Co₈NbHf₂Sc (No. 160) was studied in DFT (PBEsol), where its magnetic moment per atom equals 0.00 μ_B/atom.
orthorhombic Y2TiO5 (Pnma) (temperature: 300) was studied in Boltzmann equation in PET-MAD, on a structure that the potential relaxed and DFT didn't, where its ratio of coherences' conductivity κC to total lattice thermal conductivity at 300 K (Boltzmann equation, machine-learned force field) equals 8.04 %, its four-phonon scattering fraction for heat-carrying phonons at 300 K (BTE, MLIP) equals 3.5 %, its MFP below which phonons contribute 50% of κ_lat at 300 K (ML potential, BTE) equals 41.5 nm, its phonon thermal conductivity along a at 300 K from the BTE with MLIP force constants equals 4.18 W/(m K), its b-axis lattice thermal conductivity at 300 K (machine-learned interatomic potential, phonon BTE) equals 9.87 W/(m K) and its phonon thermal conductivity along the c axis at 300 K from the BTE with an ML potential equals 6.15 W/(m K).
LiCrBr4 (P2/m) was studied in r2SCAN+rVV10, where its calculated band gap Eg equals 1.38 eV.
Within DFT (r2SCAN), Ag₂Mg₉Na (No. 141) is found to have an E_f of -0.02 eV atom⁻¹.